DFT results

Formula & Space group & Method & Result \\
\hline
K3Be2PaO6 & #164 & r²SCAN & mh* (ab plane) 2.1 m_0 \\
Rb3Y3TiS8 & #166 & r²SCAN+rVV10 & mh* (ab plane) 0.59 m_0; hole effective mass along c 11 m_0 \\
Sr2ZnBiP & P21/m & r²SCAN+rVV10 & hole effective mass along the b axis 0.060 m_0; hole effective mass mh* at 6° from [001] 0.65 m_0; hole effective mass at 6° from the a* axis 0.84 m_0 \\
K5NaO2Cl2 & #38 & r²SCAN+rVV10 & m*h,a 1.0 m_0; hole effective mass along c 3.1 m_0 \\
Ba3Al2Sb4 & #62 & r²SCAN+rVV10 & m*h,a 0.47 m_0; hole effective mass along c 0.69 m_0; hole effective mass along the b axis 1.2 m_0 \\
C4H10N3O5P & #2 & r²SCAN+rVV10 & mh* at 9° from [110] 13 m_0 \\
GeB2O5 & #1 & r²SCAN+rVV10 & hole mass mh at 7° off the b-axis 2.0 m_0; mh* at 22° from [1−11] 8.0 m_0; hole eff. mass (21° from ab-plane normal) 26 m_0 \\
Sr2MgBiSb & #36 & r²SCAN+rVV10 & hole effective mass along c 0.27 m_0; hole effective mass along the b axis 0.73 m_0; m*h,a 1.1 m_0 \\
V2O2F3 & #9 & r²SCAN+U & hole effective mass along the b axis 4.7 m_0; hole effective mass along c 6.0 m_0 \\
K5ReO6 & #12 & r²SCAN & hole effective mass at 10° from the a* axis 8.3 m_0; hole effective mass mh* at 10° from [001] 9.1 m_0; hole effective mass along the b axis 24 m_0 \\
HgAs & #166 & r²SCAN+rVV10 & mh* (ab plane) 3.8 m_0; hole effective mass along c 0.078 m_0 \\
BaSn2Cl6 & #12 & r²SCAN+rVV10 & hole effective mass along the b axis 1.1 m_0; hole effective mass mh* at 4° from [001] 1.6 m_0; hole effective mass at 4° from the a* axis 15 m_0 \\
Tl3AgTe2 & #14 & r²SCAN+rVV10 & hole effective mass at 17° from the a* axis 0.52 m_0; hole effective mass mh* at 17° from [001] 0.57 m_0; hole effective mass along the b axis 1.4 m_0 \\
Ca2MnSbO6 & P-1 & r²SCAN+U & mh* at 3° from [110] 2.7 m_0 \\
CsNaAsH & #156 & r²SCAN+rVV10 & mh* (ab plane) 1.5 m_0; hole effective mass along c 5.4 m_0 \\
Ag2AlF5 & #63 & r²SCAN & hole effective mass along c 7.0 m_0; m*h,a 34 m_0 \\
C11H24BrNO2 & #2 & r²SCAN+rVV10 & mh* at 9° from [110] 34 m_0 \\
MnSbO4 & Cmmm & r²SCAN+U & hole effective mass along the b axis 1.9 m_0; m*h,a 6.1 m_0; hole effective mass along c 8.2 m_0 \\
K2Ag2GeBr6 & #12 & r²SCAN+rVV10 & hole effective mass mh* at 12° from [001] 0.91 m_0; hole effective mass at 12° from the a* axis 1.2 m_0; hole effective mass along the b axis 1.3 m_0 \\
Ba2(O2)F2 & #12 & r²SCAN & m*h,a 1.7 m_0; hole effective mass along the b axis 4.1 m_0 \\
BaPuBr4 & C2/c & r²SCAN+rVV10 & hole effective mass mh* at 2° from [001] 18 m_0 \\
AgAlBr2Cl2 & #1 & r²SCAN+rVV10 & mh* at 17° from [111] 2.2 m_0; mh* at 20° from [1−1−1] 7.0 m_0; mh* at 16° from [01−1] 13 m_0 \\
aragonite-type AmBO3 & - & r²SCAN & hole effective mass along c 38 m_0; hole effective mass along the b axis 42 m_0 \\
Bi2FeAlO6 & #146 & r²SCAN+U & mh* (ab plane) 2.2 m_0; hole effective mass along c 6.1 m_0 \\